First-principles data

According to harmonic transition-state theory on RPBE//rev-vdW-DF2, the SiCH3* + H* → CH4* + Si* step on the Si-terminated (10-12) facet of TaSi2 has a log10 k_fwd (s⁻¹ per site, unit coverages) at 200 °C of -8.8, a log10 k_fwd (s⁻¹ per site, unit coverages) at 300 °C of -4.9, a log10 k_fwd (s⁻¹ per site, unit coverages) at 400 °C of -2.1 and a log10 of the reverse rate coefficient in s⁻¹ per surface site at 300 °C, for unit coverages of the reacting species of -5.0.

According to transition-state theory on ωB97M-V//r2SCAN+rVV10, the reaction O-H* + HfCpCl3 → O-Hf(C5H5)Cl2* + HCl (HfCpCl3 = trichloro(cyclopentadienyl)hafnium) on a-Ta2O5 slab with 4.7 surface OH per nm² (1.27 nm² cell, gas at 10 Pa) (remark: r2SCAN+rVV10 missed its lab check on sticking probabilities; includes a surface proton's move; one patch of a glass that a learned potential made; other bonds change too; the slab has a lower form; with estimated vibrations) has a log10 of net reaction events per site per second at 150 °C, disregarding competing reactions of 1.9, a log10 of net reaction events per site per second at 250 °C, disregarding competing reactions of 3.7, a log10 of net reaction events per site per second at 350 °C, disregarding competing reactions of 4.0 and a log10 of net reaction events per site per second at 450 °C, disregarding competing reactions of 4.0.

At the r2SCAN+rVV10 level, the Pca21-Hf0.75Zr0.25O2 90° domain wall (head-to-tail, (101) plane) (a twin that exchanges a and c, by the operation (c,-b,a), cations ordered with one Zr in each 12-atom cell) shows an average zirconium bond length within a domain of 2.158 Å, an average hafnium bond length within a domain of 2.143 Å, a mean bond distance around Hf atoms at the domain wall of 2.150 Å, a mean bond distance around Zr atoms at the domain wall of 2.155 Å, a mean bond length lav of Zr at the top of the barrier to domain-wall motion of 2.164 Å and a mean bond length lav of Hf at the top of the barrier to domain-wall motion of 2.141 Å.

At the r2SCAN+rVV10 level, an antiparallel bilayer of ZrSe2 with its upper layer shifted 1/6 of the cell's long diagonal from AbC CbA stacking (under a vertical pressure of 2 GPa, sites lettered from the bottom, anions in capitals, AbC AcB is at 1/3) (remark: not checked against measurements) shows an enthalpy difference ΔH with respect to the AbC AcB stacking order of 82.85 meV per unit cell, a vertical distance between the nearest atomic planes of adjacent layers of 3.182 Å and a potential step (top vacuum minus bottom vacuum) of 21.6 mV.

At the RPBE//rev-vdW-DF2 level, the Ru(C6H6) adsorbate on Ru(0001) (remark: the same calculation in rev-vdW-DF2 missed its lab check) shows a formation energy relative to Ru(s), CH4(g) and H2(g) of 7.25 eV.

According to LAK on r2SCAN geometries, the 96 O atoms in non-crystalline In–Ga–Zn oxide with [In]:[Ga]:[Zn] = 1:3:2 (defect-free, quenched sample 4) (remark: such values missed their lab check; a learned potential made the glass) has a mean absolute ¹⁷O NQCC (C_Q) over all O nuclei of 4.13 MHz, a mean absolute ¹⁷O C_Q of the 69 OM3 sites (M = metal) of 4.76 MHz and a mean absolute ¹⁷O C_Q of the 27 OM4 sites (M = metal) of 2.53 MHz.

At the transition-state theory on HSE06-D3(BJ)//r2SCAN+rVV10 level, the reaction SiHCl3 → SiHCl2* + Cl* (opening one of the surface's Si-O bonds) on dried amorphous SiO2 surface exposing strained Si sites (free OH density 1.4 nm⁻²) (1.45 nm² cell, gas at 10 Pa) (remark: r2SCAN+rVV10 missed its lab check on sticking probabilities; one patch of a glass that a learned potential made; the slab has a lower form) shows an Arrhenius activation energy for reaction from the adsorbed state (250 °C) of 0.40 eV, a log10 of the first-order rate constant for reaction of the adsorbed species, in s⁻¹, at 250 °C of 7.6, a log10 of the reverse rate constant in s⁻¹ at 250 °C of 1.4 and a base-10 logarithm of the per-site forward rate in s⁻¹ at 250 °C, assuming no reverse reaction of 1.7.

According to ωB97M-V//r2SCAN+rVV10, HCl on CH3-terminated Si(111), all top-layer Si dangling bonds capped by CH3 (coverage 0.87 per nm², intact) (remark: not checked against measurements) has an energy of adsorption, negative when adsorption is favorable of -0.13 eV.

According to HSE06 on r2SCAN geometries, a 3C-SiC crystal (F-43m) with 1.5×10²¹ aluminum atoms per cubic centimeter incorporated on 3.12% of its silicon sites (periodic array of neutral dopants, at the undoped r2SCAN lattice, no spin-orbit coupling) (remark: not checked against measurements) has a VBM position above EF in the charged, jellium-compensated undoped cell with the same hole count of 0.173 eV.

According to HSE06, the oxygen vacancy in α-Al2O3 (R-3c) (charge +1, spin 1/2, about C2 symmetry, nucleus: Al with 5 O at 1.84 to 1.95 Å, with the most spin, mean of 2 alike) (remark: the isotropic part lacks core polarization) has a ²⁷Al Fermi contact coupling A_iso of 140 MHz and a b(²⁷Al) = (A∥ − A_iso)/2 of 12.8 MHz.

At the r2SCAN level, a Ga atom (bonded to 4 O; 2.92 Å from the defect) at an O vacancy holding two H (charge +2; as one H on metal and a hydroxyl; the missing O was bonded to 3 In and 1 Ga; nearest metals Ga at 1.8 Å, In at 2.3 Å, In at 2.3 Å, In at 2.3 Å and In at 3.5 Å) in non-crystalline In–Ga–Zn oxide with [In]:[Ga]:[Zn] = 5:1:3 (remark: such values missed their lab check; a learned potential made the glass) shows a gallium-71 quadrupolar coupling C_Q of 7.6 MHz and an EFG tensor asymmetry of 0.16.

At the RPBE + transition-state theory with r2SCAN vibrations level, the aluminum vacancy in Al8Mo3 (C2/m) (cell with β = 101°) (remark: the same calculation in r2SCAN missed its lab check on diffusion in compounds) shows a log10 of the defect diffusion coefficient along the a axis in cm²/s at 300 °C of -10.3.

According to r2SCAN-D4//ωB97X-D3(BJ), the gas-phase dissociation PCl2(SH) → PCl2 + SH (remark: not checked against measurements) has a D_0 of 2.54 eV.

According to ωB97M-V/SMD//B3LYP-D4 with no outer waters, the aqueous equilibrium [ZrF2(H2O)6]²⁺ + F⁻ ⇌ [ZrF3(H2O)5]⁺ + H2O (remark: this method missed its lab check; the method's mean absolute error on like measurements is 8.1 log units) has a log K for binding at 25 °C of 21.5 and a standard molar Gibbs energy of reaction at 25 °C of -122.8 kJ mol⁻¹.

According to transition-state theory with Eckart tunneling on ωB97M-V//ωB97X-D3(BJ), the gas-phase formation of Al(C2H5)2I and C2H6 from Al(C2H5)3 and HI by protonolysis (remark: this method missed its lab check on rates; overstated, as the saddle lies below the reactants) has a log10(k∞/k_coll) at 100 °C of -4.2, a log10(k∞/k_coll) at 200 °C of -4.2, a log10(k∞/k_coll) at 300 °C of -4.2 and a log10(k∞/k_coll) at 400 °C of -4.1.

According to B2GP-PLYP-D3(BJ)//ωB97X-D3(BJ), the gas-phase dissociative ionization e⁻ + AlMeBr2 → AlMeBr + Br⁺ + 2 e⁻ (remark: not checked against measurements) has a thermochemical onset at 0 K of 16.00 eV.